Simulation summary

CsCl-type rhodium aluminide by r2SCAN → E_coh 5.68 eV/atom